First-principles data

With WC, we obtain for GaAl₄As₅ (space group I-4m2, No. 119) (remark: doubtful: it includes the strain energy of another functional's geometry) a formation energy of -0.44 eV per atom.
With BEEF-vdW, we obtain for ZnSiN2 (space group I-42d) a compression modulus of 193 GPa.
With BLYP, we obtain for AgSbF₆ (space group R-3, No. 148) a formation energy of -1.93 eV per atom.
Calculations on In₃GaSe₂S₂ (space group R3m, No. 160) with HSE06+D3(BJ) yield a calculated band gap of 1.50 eV.
With DFT (PBEsol), we obtain for SrZrBi2O8 (space group C2/m) (remark: doubtful: it relaxed to a cell whose proportions differ from the given one's by over 8%; without LO-TO splitting) a highest optical phonon frequency at Γ of 695 1/cm.
Calculations on MgZn₇Ge₄ (space group P-43m, No. 215) with r2SCAN meta-GGA (remark: doubtful: the cell and its end members may not have kept one structure) yield a mixing energy relative to Mg₂Ge and Zn₂Ge in the Fm-3m structure of 2.006 meV atom⁻¹.
Calculations on Li₂Al₂SSe₃ (space group C2, No. 5) with r2SCAN meta-GGA (remark: without LO-TO splitting) yield a highest optical phonon frequency at Γ of 416 1/cm.
Calculations on Zr5C2N3 (space group P-6m2) with PET-OMat-S (machine-learned potential) yield an elastic constant C44 of 17.73 GPa and a Poisson's ratio (Voigt–Reuss–Hill average) of 0.360.
Calculations on Ta₃PtN (space group Pmmm, No. 47) (in the V₃PtN lattice) with DFT (PBEsol) yield an electronic DOS in a window of about ±0.2 eV centered on the Fermi energy of 0.575 states/eV per atom.
With HSE06 hybrid DFT, we obtain for AgAl₃Sb₂Te₂ (space group P-4m2, No. 115) a calculated band gap of 1.56 eV.
With mBEEF, we obtain for Ag₇In (space group Fm-3m, No. 225) a V/N of 17.9 Å³/atom.
Calculations on Sn₃O₄ (space group P2₁/c, No. 14) (uniaxially strained by +2% along [001], zero transverse strain) with r2SCAN+rVV10 yield a mean nearest-neighbour distance of 2.073 Å, a shortest O–neighbor distance in the first coordination shell of 2.068 Å and a d_max from O to its first coordination shell of 2.119 Å.
Calculations on HfRhBi (space group F-43m, No. 216) with mTASK yield a calculated band gap of 0.57 eV.
Calculations on InAl3P2Sb2 (space group P3m1) with PET-OMat-S (machine-learned potential) yield an elastic constant C44 of 25.66 GPa, a Poisson's ratio (Voigt–Reuss–Hill average) of 0.271, a calculated Vickers hardness (empirical relation) of 4.593 GPa, a longitudinal sound speed in the polycrystalline material of 4.989 km s⁻¹, an aggregate shear-wave velocity VS of 2.798 km s⁻¹ and a Debye temperature from elastic constants of 309.9 K.
With HSE06 hybrid DFT, we obtain for Ba3MgO (space group Pm-3m) (+2% biaxial strain in the (001) plane, other dimensions held) (remark: without LO-TO splitting) a highest optical phonon frequency at Γ of 141 1/cm.
Calculations on Mg₂Cd₃Se₅ (space group I-4m2, No. 119) (+1% biaxial strain parallel to (001), zero out-of-plane strain) with r2SCAN meta-GGA yield an E(ε) − E(0) of 1.858 meV atom⁻¹ and a mean biaxial stress (tension positive) of 1.043 GPa.
Calculations on SnBiO₂Cl (space group I4mm, No. 107) with r2SCAN+rVV10 yield a formation energy of -1.48 eV per atom.
Calculations on TiAuAl (space group F-43m, No. 216) with HSE06 hybrid DFT yield a calculated band gap of 1.11 eV.
Calculations on In4GaP2Sb3 (space group R3m) (on the lattice of In4GaAs2Sb3) with DFT (PBEsol) yield a calculated band gap of 0.00 eV.
With rVV10, we obtain for TaOBr₂I (space group C2/m, No. 12) (remark: doubtful) an effective mass of electrons of 4.08 m0.
Calculations on Ca₂P₂O₇ (space group C2/m, No. 12) with HSE06 hybrid DFT yield a calculated band gap of 7.16 eV. In the lab, Ca2P2O7 (phase not stated) shows an optical gap of 8.3 eV.
Calculations on Zr₃In (space group P6₃/mmc, No. 194) (in the Ti₃In lattice) with mBEEF yield an electronic DOS in a window of about ±0.2 eV centered on the Fermi energy of 0.758 states/eV per atom.
With DFT (PBEsol), we obtain for CuIn₂AsSe₂ (space group I-4m2, No. 119) a calculated band gap of 0.00 eV.
With HSE06 hybrid DFT, we obtain for TiVN (space group P4/mmm, No. 123) an electronic DOS in a window of about ±0.2 eV centered on the Fermi energy of 0.525 states/eV per atom and a Fermi velocity averaged over the Fermi surface of 4.131 10⁵ m/s.
With MACE-MPA-0+D3(BJ) (machine-learned potential), we obtain for BaO4Br2 (space group Ccce) a compression modulus of 24 GPa.
Calculations on Au2Ni2AsP (space group P4mm) with HSE06 hybrid DFT yield an electronic DOS in a window of about ±0.2 eV centered on the Fermi energy of 0.501 states/eV per atom.
Calculations on BaNbP₂O₈ (space group C2/m, No. 12) (under uniaxial strain of +1.5% in the [100] direction) with HSE06 hybrid DFT yield a V/N of 14.9 Å³/atom.
With r2SCAN+D3(BJ)+SOC, we obtain for InGaTe₃ (space group Cmc2₁, No. 36) a formation energy of -0.37 eV per atom.
Calculations on B2 FeSi ((001) biaxial strain, ε = +2%) with MVS (remark: doubtful) yield a Fermi velocity averaged over the Fermi surface of 1.740 10⁵ m/s.
With WC, we obtain for TiMo₇ (space group P4/mmm, No. 123) ((001) biaxial strain, ε = -1%) an electronic DOS in a window of about ±0.2 eV centered on the Fermi energy of 0.507 states/eV per atom.
Calculations on LiRhGa₂ (space group Fm-3m, No. 225) with HSE06 hybrid DFT yield an electronic DOS in a window of about ±0.2 eV centered on the Fermi energy of 0.290 states/eV per atom and a Fermi velocity averaged over the Fermi surface of 10.62 10⁵ m/s.
With LAK, we obtain for WTiSi₂ (space group P4mm, No. 99) (in the WMoSi₂ lattice) an electronic DOS in a window of about ±0.2 eV centered on the Fermi energy of 0.446 states/eV per atom and a Fermi velocity averaged over the Fermi surface of 5.352 10⁵ m/s.